Computed values

V<sub>2</sub>W (10-10) surface (P6<sub>3</sub>/mmc, #194), 8.5 Å slab by LDA → workfunction 4.68 eV
Si7CGe6 (R3), B substituting for Si (site 2 of 3), 1 in 14 by r2SCAN → substitution energy E<sub>sub</sub> 1.31 eV
NbPtCu<sub>4</sub> (F-43m, #216), Au-for-Cu substitution, substituted fraction x = 1/16 by r²SCAN+SOC (remark: doubtful: it includes the strain energy of another functional's geometry) → substitution energy E<sub>sub</sub> 0.52 eV
Zr<sub>2</sub>CrIr<sub>2</sub>CuAl<sub>2</sub> (P-4m2, #115), neutral vacant Ir site (site 2 of 2), 32-atom supercell by r2SCAN → electronic DOS in a window of about ±0.4 eV centered on the Fermi energy 0.379 states/eV per atom, electron spin polarization in an energy window around E<sub>F</sub> 19.88 %, net μ<sub>spin</sub> per cell 11.34 Bohr magnetons, largest on-site spin moment 3.421 Bohr magnetons
neptunium(III) chloride (0001) surface (P6<sub>3</sub>/m, #176), 4.2 Å slab by LDA+U+SOC (remark: doubtful: it includes the strain energy of another functional's geometry) → surface formation energy 0.24 J/m^2
PtPdNi<sub>2</sub> (R3m, #160) by PBEsol → elastic modulus C<sub>12</sub> 174.9 GPa, elastic modulus C<sub>13</sub> 150.9 GPa, elastic modulus C<sub>33</sub> 373.5 GPa, elastic modulus C<sub>44</sub> 70.72 GPa, largest on-site spin moment 0.797 Bohr magnetons, ν<sub>H</sub> 0.330
ordered CdSe<sub>0.4</sub>Te<sub>0.6</sub> (Cm, #8), P-for-Se substitution, substituted fraction x = 1/6 by r²SCAN+SOC (remark: doubtful: it includes the strain energy of another functional's geometry) → substitution energy E<sub>sub</sub> 2.00 eV
L10 NbIr (101) surface, 11.4 Å slab by PBEsol (remark: doubtful: the cells may differ in a second way, such as a distortion that only some of them made, so their differences needn't come from the stated change) → surface formation energy 2.50 J/m^2
EuHfS<sub>3</sub> (001) surface (Pnma, #62), 12.9 Å slab by r2SCAN → E<sub>vac</sub> − E<sub>CBM</sub> 4.01 eV
TiTaAl<sub>2</sub>C<sub>4</sub> (C2/m, #12) by LDA (remark: doubtful: it includes the strain energy of another functional's geometry) → E<sub>f</sub> -0.14 eV/atom
BaRuRhP2 (I-4m2), neutral Ru vacancy, 25-atom cell by SOGGA → electronic DOS in a window of about ±0.4 eV centered on the Fermi energy 0.444 states/eV per atom
Ag<sub>3</sub>In<sub>2</sub>Sb<sub>2</sub> (P-1, #2) by PBEsol (remark: doubtful: the cells may differ in a second way, such as a distortion that only some of them made, so their differences needn't come from the stated change) → electronic DOS in a window of about ±0.4 eV centered on the Fermi energy 0.345 states/eV per atom
GaAlGe (110) surface (F-43m, #216), 6.6 Å slab by HSE06 → calculated electronic band gap 0.00 eV
MgSc<sub>2</sub>B<sub>6</sub> (10-10) surface (P6/mmm, #191), 14.0 Å slab by vdW-DF-cx → electronic DOS in a window of about ±0.2 eV centered on the Fermi energy 0.238 states/eV per atom
cubic calcium zirconium hexafluoride (001) surface, 12.8 Å slab by HISS → IP 11.92 eV
Zr<sub>2</sub>PdAl<sub>3</sub> (R-3m, #166), Ti-for-Zr substitution, substituted fraction x = 1/8 by HSE06 → substitution energy E<sub>sub</sub> 0.56 eV
AgCd<sub>2</sub>AlSe<sub>4</sub> (100) surface (I-42m, #121), 9.0 Å slab by PBEsol → IP 5.86 eV
MgBeZnTe<sub>3</sub> (11-20) surface (P3m1, #156), 8.5 Å slab by MACE-MPA-0 (machine-learned potential) → surface formation energy 0.20 J/m^2
LaAg<sub>4</sub>Zn (F-43m, #216) by HSE06 → electronic DOS in a window of about ±0.4 eV centered on the Fermi energy 0.394 states/eV per atom
Rb<sub>2</sub>NiBr<sub>4</sub>Cl<sub>2</sub> (I4/mmm, #139) by PBEsol → calculated HOMO-LUMO gap 0.000 eV
Ti<sub>3</sub>NbGe<sub>5</sub>Si<sub>3</sub> (P2, #3) by HSE06 → electronic DOS in a window of about ±0.4 eV centered on the Fermi energy 0.228 states/eV per atom
PtAg2Cu3 (R3m), (11-20) surface, 4.1 Å film by r2SCAN → electronic DOS in a window of about ±0.2 eV centered on the Fermi energy 0.516 states/eV per atom
Ti<sub>3</sub>NbMo<sub>2</sub>Al<sub>4</sub> (P1, #1) by MS-B86bl (remark: doubtful: it includes the strain energy of another functional's geometry) → enthalpy of mixing ΔH<sub>mix</sub> from the C2/m end members Ti<sub>2</sub>MoAl<sub>2</sub> and Nb<sub>2</sub>MoAl<sub>2</sub> 2.464 meV atom⁻¹
BaIrPtO6 (P312), neutral Pt interstitial, 27-atom cell by r2SCAN → largest atomic shift in the host crystal 0.326 angstrom
zinc-blende indium(III) nitride by mBEEF → calculated HOMO-LUMO gap 0.000 eV
FeCuO (P4/nmm, #129) by HSE06 (remark: not the ground state; doubtful: it includes the strain energy of another functional's geometry) → E<sub>f</sub> -0.68 eV/atom
Sn<sub>2</sub>OFBr (110) surface (Cmme, #67), 10.3 Å slab by PBEsol → surface formation energy 0.23 J/m^2
TaRuO4 (I41md), (110) surface, 9.6 Å film by HSE06 → IP 7.28 eV
Ti2NbVO8 (Imm2) by CHGNet 0.3.0 (machine-learned potential) (remark: without LO-TO splitting) → top zone-centre optical mode 746 cm-1
WPd<sub>7</sub>Pt (Imm2, #44) by EAM (force field) → S-wave velocity of the polycrystalline material 1.804 km s⁻¹, Debye temperature Θ<sub>D</sub> from the average sound velocity 245.6 K
HfTeH2 (R3m) by PBEsol (remark: without LO-TO splitting) → top zone-centre optical mode 1288 cm-1
CaYCu<sub>2</sub>Ge<sub>2</sub> (P-3m1, #164) by HSE06 → calculated electronic band gap 0.00 eV